Computed values

amorphous InGaZnO$_{4}$ (a-InGaZnO$_{4}$), Zn atom (bonded to 4 O; 2.88 Å from the defect) at interstitial H (charge -1; as H on metal; nearest metals Ga at 1.6 Å, Zn at 1.8 Å, Zn at 2.9 Å, Zn at 3.2 Å and Zn at 3.3 Å) by DFT-r2SCAN (remark: not checked against measurements; a learned potential made the glass; the structure isn't a minimum in HSE06; usually not the lowest form at this charge; without the cell's charged background, about 0.2 eV higher per unit of positive charge; with the core hole its sign may differ) -> initial-state Zn 1s core-level binding energy shift relative to the Zn average in the defect-free film 0.39 eV, ΔE$_{B}$(Zn 1s, initial state) with respect to the same site in the defect-free cell -0.07 eV
amorphous 1:1:2 indium-gallium-zinc oxide, Zn atom (bonded to 4 O; 3.16 Å from the defect) at an O vacancy (charge +2; the missing O was bonded to 2 In and 2 Zn; nearest metals Zn at 1.7 Å, In at 2.6 Å, Ga at 3.0 Å, Zn at 3.1 Å and Zn at 3.2 Å) by DFT-r2SCAN (remark: not checked against measurements; a learned potential made the glass; includes a lasting rearrangement of the glass; without the cell's charged background, about 0.2 eV higher per unit of positive charge; with the core hole its sign may differ) -> initial-state Zn 1s core-level binding energy shift relative to the Zn average in the defect-free film 0.40 eV, ΔE$_{B}$(Zn 1s, initial state) with respect to the same site in the defect-free cell 0.35 eV
amorphous In-Zn oxide (In:Zn = 1:3), Zn atom (bonded to 4 O; 3.34 Å from the defect) at an O vacancy (charge +2; the missing O was bonded to 1 In and 3 Zn; nearest metals Zn at 2.0 Å, Zn at 2.3 Å, In at 2.6 Å, Zn at 2.7 Å and Zn at 3.3 Å) by DFT-r2SCAN (remark: not checked against measurements; a learned potential made the glass; without the cell's charged background, about 0.2 eV higher per unit of positive charge; with the core hole its sign may differ) -> initial-state Zn 1s core-level binding energy shift relative to the Zn average in the defect-free film 0.46 eV, ΔE$_{B}$(Zn 1s, initial state) with respect to the same site in the defect-free cell 0.04 eV